DFT results

Compound & Space group & System & Theory & Remark & Hole mass (harmonic mean over directions) [m_e] \\
\hline
ordered HgSbSe$_{2.5}$S$_{0.5}$ & - & two-dimensional (2D) nanosheet & PBE & - & 0.246 \\
CaMgH$_4$ & P2$_1$/m, No. 11 & - & SCAN & - & 1.010 \\
Li$_9$PN$_2$ & R$\bar{3}$m, No. 166 & - & WC & - & 1.122 \\
Sr$_2$ZrSnO$_6$ & I4/m, No. 87 & - & PBE & doubtful & 2.356 \\